Computed values

| compound | case | method | remark | Fermi contact coupling of 73Ge at the atom carrying the most spin, charge state 0 [MHz] |
|---|---|---|---|---|
| interstitial hydrogen near the interface between Al2O3 and Ge(001) | 3.9 Å into Ge, measured from interface 1, the upper (001) Ge face in contact with Al2O3, 2 Ge bonds (q = +1), 1 Ge bonds (q = -1) | hybrid DFT (HSE06) | one site in one model; this method missed its lab check | -76.4 |
| V_O–H complex near the Ge(001)/GeO2 interface | 0.4 Å from interface 1 on the amorphous GeO2 side | hybrid DFT (HSE06) | one site in one model; the passivant doesn't stay bonded at the defect; this method missed its lab check | -227.9 |